DFT results

Ca2PdAg [P4/mmm], (103) surface by DFT (r2SCAN) -> surface energy 0.76 J/m2
lead bismuth sulfide Pb5Bi2S8 [Cmcm, orthorhombic], (012) facet by DFT (r2SCAN) -> surface energy 0.31 J/m2
LuNi4B [P6/mmm], (11-22) surface, no spin by RPBE -> surface energy 1.78 J/m2
Ag16Al15S24ScSe8 (1-10) [P1, triclinic] by DFT (r2SCAN) -> surface energy 0.57 J/m2
calcium tantalum niobium oxide Ca8Ta11NbO38 [P2, monoclinic], (001) facet by DFT (r2SCAN) -> surface energy 1.03 J/m2
yttrium copper nickel oxide YCu3Ni4O12 [Im-3, cubic], (310) facet by DFT (r2SCAN) -> surface energy 1.61 J/m2
GdCo3Ga2 intermetallic [P6/mmm, hexagonal], (21-31) facet by DFT (r2SCAN) -> surface energy 1.59 J/m2
silver beryllium tin sulfide Ag2BeSnS4 [I-4, tetragonal], (101) facet by r²SCAN+rVV10 (remark: may be polar) -> surface energy 0.62 J/m2
Ta5Ni8 intermetallic [R-3m, rhombohedral], (01-18) facet, non-spin-polarized by DFT (r2SCAN) -> surface energy 2.53 J/m2
calcium titanium fluoride CaTiF5 [C2/c, monoclinic], (11-2) facet by DFT (r2SCAN) -> surface energy 0.51 J/m2
Y2Ru2Al intermetallic [Immm, orthorhombic], (013) facet by DFT (r2SCAN) -> surface energy 1.44 J/m2
TaVW [P4/nmm], (001) surface by DFT (r2SCAN) -> surface energy 2.81 J/m2
Ti3AlN [Cmcm], (010) surface by DFT (r2SCAN) -> surface energy 2.27 J/m2
Ti2GaC MAX phase [P63/mmc], (10-10) surface by DFT (r2SCAN) -> surface energy 2.01 J/m2
Ag7Ba8F8SnTe8 (111) [F222, orthorhombic] by r²SCAN+rVV10 -> surface energy 0.51 J/m2
MgZn3S4 [P-43m], (100) surface by DFT (r2SCAN) -> surface energy 0.75 J/m2
AgCa7Ce8H48Re8 (111) [F-43m, cubic] by DFT (r2SCAN) -> surface energy 0.72 J/m2
lanthanum neodymium gallium oxide LaNd3Ga4O12 [Pm, monoclinic], (021) facet by DFT (r2SCAN) -> surface energy 1.42 J/m2
Ti4N3 [Cmmm], (201) surface by DFT (r2SCAN) -> surface energy 1.69 J/m2
Ba8LaRh7F40 [P-1], (1-10) surface by DFT (r2SCAN) (remark: perhaps lowered by a distortion) -> surface energy 0.52 J/m2
Sc17TiB36 [R-3m], (01-12) surface by DFT (r2SCAN) -> surface energy 2.45 J/m2
ZrReSi [P-62m], (10-10) surface by DFT (r2SCAN) -> surface energy 2.90 J/m2
MnFe3Al4 intermetallic [P4/mmm, tetragonal], (112) facet by DFT (r2SCAN) -> surface energy 1.90 J/m2
NiCuZn2 [P4/mmm], (101) surface, no spin by DFT (r2SCAN) -> surface energy 1.60 J/m2
Sm5Ir3 intermetallic [P4/ncc, tetragonal], (100) facet by DFT (r2SCAN) -> surface energy 1.19 J/m2
MgPdZn intermetallic [Cmcm, orthorhombic], (021) facet by DFT (r2SCAN) -> surface energy 1.12 J/m2
Li3Ga7 [R-3m], (10-14) surface by DFT (r2SCAN) -> surface energy 0.38 J/m2
manganese cobalt germanide MnCo3Ge2 [P-3m1, trigonal], (11-20) facet by DFT (r2SCAN) -> surface energy 1.66 J/m2
BaMg11 intermetallic [I41/amd, tetragonal], (310) facet by DFT (r2SCAN) -> surface energy 0.76 J/m2
ε1-Cu3Ge [Pmmn], (100) surface by DFT-PBEsol -> surface energy 1.17 J/m2
FeLuO3 orthoferrite (100) by DFT (r2SCAN) -> surface energy 1.37 J/m2
B2BaO6Pb (10-14) [R-3, rhombohedral] by DFT (r2SCAN) -> surface energy 0.60 J/m2